Simulation summary

Task: estimate the DFT-LDA result for As replacing Ge in YNi2GeP (#107) (site fraction 1/5).
Answer: N(E) within ~0.4 eV of E_F 0.480 states/eV per atom

Task: estimate the AM05 result for Ni substituting for Al in Pt3Al (I4/mcm) (12.5% Ni).
Answer: N(E) within ~0.4 eV of E_F 0.814 states/eV per atom

Q: What does rSCAN give for Sb replacing Ru in orthorhombic ruthenium diboride (x_Sb = 12.5%)?
A: The N(E) within ~0.4 eV of E_F is 0.299 states/eV per atom.

Task: estimate the hybrid DFT (HSE06) result for Y4ScSiTe5 (C2/m).
Answer: N(E) within ~0.4 eV of E_F 0.220 states/eV per atom

Task: estimate the r2SCAN+D3(BJ)-ATM result for TiNiSi-type YPdAl.
Answer: N(E) within ~0.4 eV of E_F 0.478 states/eV per atom

Q: What does DFT (r2SCAN) give for Ti3Nb2 (I4/mmm)?
A: The N(E) within ~0.4 eV of E_F is 1.524 states/eV per atom.

Q: What does r2SCAN+rVV10 give for a neutral Ni vacancy in Fe7Ni (#139) (periodic cell with 32 atoms)?
A: The N(E) within ~0.4 eV of E_F is 0.570 states/eV per atom, the electron spin polarization in an energy window around E_F is -54.72 %, the total spin moment per cell is 78.27 μB and the highest spin magnetic moment among all atomic sites is 2.925 μB.

Q: What does hybrid DFT (HSE06) give for a neutral interstitial O atom in Ca2Ag4ZnAl3 (#115) (periodic cell with 30 atoms)?
A: The N(E) within ~0.4 eV of E_F is 0.369 states/eV per atom.

Task: estimate the GAM result for YIn3 (C2/m).
Answer: N(E) within ~0.4 eV of E_F 0.419 states/eV per atom

Q: What does r2SCAN+rVV10 give for Mn replacing Au in Co2AuS4 (#141) (site fraction 1/4)?
A: The N(E) within ~0.4 eV of E_F is 0.365 states/eV per atom, the electron spin polarization in an energy window around E_F is 13.51 %, the total spin moment per cell is 3.993 μB and the highest spin magnetic moment among all atomic sites is 3.909 μB.

Task: estimate the DFT (PBEsol) result for a neutral Nb antisite on the Zr site in ZrNbGa (#129) (periodic cell with 24 atoms).
Answer: N(E) within ~0.4 eV of E_F 0.765 states/eV per atom

Task: estimate the hybrid DFT (HSE06) result for Ge replacing Sb (site 1 of 2) in In6NPSb4 (#25) (site fraction 1/8).
Answer: N(E) within ~0.4 eV of E_F 0.130 states/eV per atom

Task: estimate the DFT-LDA result for a neutral Ge vacancy (next to 2 Ge, 2 Si, 7 Ti and 1 W) in WTi7Si5Ge3 (#6) (periodic cell with 32 atoms).
Answer: N(E) within ~0.4 eV of E_F 0.731 states/eV per atom

Q: What does DFT (PBEsol) give for Ba2RuRhGe2 (#115)?
A: The N(E) within ~0.4 eV of E_F is 0.585 states/eV per atom.

Task: estimate the r2SCAN-L result for Ta replacing Hf (site 1 of 2) in Hf2TiVO8 (#47) (site fraction 1/6).
Answer: N(E) within ~0.4 eV of E_F 0.243 states/eV per atom, electron spin polarization in an energy window around E_F 73.17 %, total spin moment per cell 4 μB and highest spin magnetic moment among all atomic sites 1.334 μB

Q: What does HSEsol give for Lu substituting for U in UFeC2 (P4/nmm) (1 in 8)?
A: The N(E) within ~0.4 eV of E_F is 0.418 states/eV per atom.